formula  symmetry  case  functional  remark  formation energy [eV]
Ta3NbC2N2  P-6m2, no. 187  neutral v_Nb, 32-atom supercell, referenced to the pure elements  r2SCAN  -  4.41
VB3  C2/m  neutral B vacancy (7-fold site), 24-atom cell, V-rich  HSE06  doubtful: it includes the strain energy of another functional's geometry  2.19